Formula  Space group  System  experimental value  Functional  Remark  Result
KBaSb  F-43m  -  -  LDA  -  polycrystalline Poisson's ratio ν (Hill average) 0.309; polycrystalline P-wave velocity 3.093 km s⁻¹; shear sound speed (polycrystalline) 1.625 km s⁻¹; ΘD (elastic) 154.3 K
cubic Laves phase HfW2  -  on the lattice of TaW2  -  PBEsol  -  polycrystalline Poisson's ratio ν (Hill average) 0.328; polycrystalline P-wave velocity 4.929 km s⁻¹; shear sound speed (polycrystalline) 2.494 km s⁻¹; ΘD (elastic) 323.5 K
TiTaNbCo  F-43m  -  -  PBEsol  -  polycrystalline Poisson's ratio ν (Hill average) 0.331; polycrystalline P-wave velocity 5.190 km s⁻¹; shear sound speed (polycrystalline) 2.610 km s⁻¹; ΘD (elastic) 353.7 K
VFeCoPt  Pmmm  -  -  PBEsol  doubtful  polycrystalline Poisson's ratio ν (Hill average) 0.240; polycrystalline P-wave velocity 5.873 km s⁻¹; shear sound speed (polycrystalline) 3.435 km s⁻¹; ΘD (elastic) 493.9 K
BaSrHgPb  F-43m  -  -  r2SCAN  -  polycrystalline Poisson's ratio ν (Hill average) 0.225; polycrystalline P-wave velocity 2.765 km s⁻¹; shear sound speed (polycrystalline) 1.647 km s⁻¹; ΘD (elastic) 164.8 K
W3Sn  Pm-3n  -  -  r2SCAN  -  polycrystalline Poisson's ratio ν (Hill average) 0.301; polycrystalline P-wave velocity 5.035 km s⁻¹; shear sound speed (polycrystalline) 2.687 km s⁻¹; ΘD (elastic) 349.2 K
MnCoAl4O8  F-43m  -  -  PBEsol  not the ground state  polycrystalline Poisson's ratio ν (Hill average) 0.312; polycrystalline P-wave velocity 8.545 km s⁻¹; shear sound speed (polycrystalline) 4.468 km s⁻¹; ΘD (elastic) 699.5 K
B4As3N  P-43m  -  -  GFN1-xTB (tight binding)  -  polycrystalline Poisson's ratio ν (Hill average) 0.181; Vickers hardness (empirical model) 22.46 GPa; polycrystalline P-wave velocity 8.575 km s⁻¹; shear sound speed (polycrystalline) 5.350 km s⁻¹; ΘD (elastic) 782.9 K
CaFe2B2  I4/mmm  -  -  r2SCAN  -  polycrystalline Poisson's ratio ν (Hill average) 0.216; polycrystalline P-wave velocity 6.415 km s⁻¹; shear sound speed (polycrystalline) 3.861 km s⁻¹; ΘD (elastic) 540.7 K
LaAu5  F-43m  -  -  HSE06  -  polycrystalline Poisson's ratio ν (Hill average) 0.429; polycrystalline P-wave velocity 3.029 km s⁻¹; shear sound speed (polycrystalline) 1.067 km s⁻¹; ΘD (elastic) 132.1 K
cubic NiP2  Pa-3  -  -  PBEsol  -  polycrystalline Poisson's ratio ν (Hill average) 0.241; polycrystalline P-wave velocity 7.718 km s⁻¹; shear sound speed (polycrystalline) 4.507 km s⁻¹; ΘD (elastic) 631.2 K
rock-salt NaCl  Fm-3m  -  Poisson's ratio = 0.256 (300 K, isotropic, derived from measured elastic moduli), longitudinal speed of sound = 4.55 km/s (halite, isotropic polycrystal average), transverse speed of sound = 2.591 km/s (NaCl structure, polycrystal, derived from elastic constants and density, VRH average), Debye temperature = 320 K (from elastic constants)  vdW-DF2  -  polycrystalline Poisson's ratio ν (Hill average) 0.246; polycrystalline P-wave velocity 5.062 km s⁻¹; shear sound speed (polycrystalline) 2.939 km s⁻¹; ΘD (elastic) 340.9 K